{"compound": "Y3AlS", "space_group": "R-3m", "method": "HSE", "calculated VBM–CBM gap [eV]": 0.0}
{"compound": "Ca3Mg3Pd5AuGa6", "space_group": "P31m", "system": "far configuration", "method": "HSE", "N(E) within ~0.4 eV of E_F [states/eV per atom]": 0.334}
{"compound": "MgCd4Se5", "system": "slab model of the (010) surface, ~9 Å thick ({110} of the parent cubic lattice)", "method": "HISS", "calculated direct gap E_g,dir [eV]": 2.901}
{"compound": "Pt2Ag3", "space_group": "R-3m", "system": "(10-11) surface plane, 9.6-Å-thick slab", "method": "HSE", "calculated VBM–CBM gap [eV]": 0.0}
{"compound": "Sc2GeSe4", "space_group": "I4_1/amd", "system": "point defect Al_Ge, substitution level 1/4", "method": "TM", "remark": "doubtful: it includes the strain energy of another functional's geometry", "energy of substitution [eV]": -1.1}
{"compound": "Pd7SnGe2", "space_group": "Fmmm", "method": "LDA", "N(E) within ~0.4 eV of E_F [states/eV per atom]": 0.339}
{"compound": "SrReF6", "space_group": "R-3", "method": "optB88-vdW", "highest spin magnetic moment among all atomic sites [μB]": 2.489}
{"compound": "Mg2SiO4", "space_group": "Fddd", "system": "In substituting for Si, 1 in 4", "method": "HSE", "calculated widest gap in the density of states around E_F [eV]": 4.312, "calculated occupied-unoccupied gap [eV]": 0.388, "net spin magnetic moment per cell [μB]": 1, "highest spin magnetic moment among all atomic sites [μB]": 0.212, "observed": "undoped Mg2SiO4 (forsterite, Pnma): band gap 8.7 eV (300 K, normal-incidence specular reflectance)"}
{"compound": "CaNi5Al7", "space_group": "C2", "method": "GGA-PBEsol", "N(E) within ~0.4 eV of E_F [states/eV per atom]": 0.482}
{"compound": "Zr4Ag", "space_group": "I4/m", "system": "(101) surface plane, 7.1-Å-thick slab", "method": "BEEF-vdW", "N(E) within ~0.2 eV of E_F [states/eV per atom]": 1.301}
{"compound": "Y6TaO12", "space_group": "R-3", "method": "HSE", "formation energy [eV per atom]": -3.5}
{"compound": "AgCu3Al2", "space_group": "P3m1", "system": "(11-20) surface plane, 4.1-Å-thick slab", "method": "GGA-PBEsol", "N(E) within ~0.2 eV of E_F [states/eV per atom]": 0.525}